DFT results

Crystal & Case & Theory & Remark & Core-level Al 2p3/2 binding energy (from the vacuum level of the adsorbate-free surface, calibrated to one measured line) [eV] \\
\hline
clean α-Al2O3(0001) slab & surface Al atom (bonded to 3 O, and to N of the adsorbate; 0.3 Å above the adsorbate-free surface's top heavy atom; one of 3 alike) beside intact adsorbed Zr(NEtMe)4, θ = 0.73 nm⁻² & r2SCAN ΔSCF on r2SCAN+rVV10 geometries & its lab check passed, but had no case like this; its calibration, in a metal, may not carry over & 77.99 \\